DFT results

the gas-phase dissociative ionization e⁻ + CuCp(N2) → Cu(N2) + Cp⁺ + 2 e⁻ was studied in B2GP-PLYP-D3(BJ)//ωB97X-D3(BJ) (remark: not checked against measurements; a ligand is only loosely held, with no true bond), where its thermochemical threshold E_th(0 K) equals 11.75 eV. Within ωB97M-V//ωB97X-D3(BJ), the gas-phase dissociative electron attachment e⁻ + SiMe(OH) → SiMe⁻ + OH (remark: not checked against measurements) is found to have a thermochemical threshold E_th(0 K) of 4.60 eV. the gas-phase dissociative electron attachment e⁻ + IrCp → Ir + Cp⁻ was studied in ωB97M-V//ωB97X-D3(BJ) (remark: not checked against measurements; includes a large, rough spin-orbit shift), where its thermochemical threshold E_th(0 K) equals 1.12 eV. Within ωB97M-V//ωB97X-D3(BJ), the gas-phase dissociative ionization e⁻ + Zr(OMe)4(NH3) → Zr(OMe)4⁺ + NH3 + 2 e⁻ (remark: not checked against measurements) is found to have a thermochemical threshold E_th(0 K) of 9.54 eV. the gas-phase dissociative electron attachment e⁻ + GaF3(PMe3) → GaF2(PMe3)⁻ (as loosely held pieces) + F was studied in PBE0-D3(BJ)//ωB97X-D3(BJ) (remark: not checked against measurements), where its thermochemical threshold E_th(0 K) equals 3.56 eV. the gas-phase dissociative electron attachment e⁻ + La(vinyl)Cl2 → LaCl2 + C2H3⁻ was studied in r2SCAN-D4//ωB97X-D3(BJ) (remark: not checked against measurements), where its thermochemical threshold E_th(0 K) equals 2.74 eV. Within r2SCAN-D4//ωB97X-D3(BJ), the gas-phase dissociative ionization e⁻ + MoCp2(OH)2 → MoCp2(OH)⁺ + OH + 2 e⁻ (remark: not checked against measurements) is found to have a thermochemical threshold E_th(0 K) of 8.65 eV. Within ωB97M-V//ωB97X-D3(BJ), the gas-phase dissociative electron attachment e⁻ + Co(CO)(NO)(SMe2) → Co(CO)(NO)⁻ + Me2S (remark: not checked against measurements; spin-contaminated) is found to have a thermochemical threshold E_th(0 K) of -0.34 eV. the gas-phase ion-pair formation e⁻ + TeMeBr → TeMe⁺ + Br⁻ + e⁻ was studied in ωB97M-V//ωB97X-D3(BJ) (remark: not checked against measurements), where its thermochemical threshold E_th(0 K) equals 7.19 eV. dissociative electron attachment to gas-phase CH₃CCl₃ giving CCl₃CH₂⁻ (a weakly bound complex of fragments) + H (parent molecule: 1,1,1-trichloroethane) was studied in r2SCAN-D4//ωB97X-D3(BJ) (remark: not checked against measurements), where its thermochemical threshold E_th(0 K) equals 0.86 eV. Within CCSD(T)//ωB97X-D3(BJ), the gas-phase dissociative electron attachment e⁻ + BF3(NCMe) → BF2(NCMe) + F⁻ (NCMe: acetonitrile) (remark: not checked against measurements) is found to have a thermochemical threshold E_th(0 K) of 2.67 eV. the gas-phase dissociative ionization e⁻ + Si(OMe)3(OPh) → Si(OMe)3 + OPh⁺ + 2 e⁻ was studied in r2SCAN-D4//ωB97X-D3(BJ) (remark: not checked against measurements), where its thermochemical threshold E_th(0 K) equals 13.02 eV.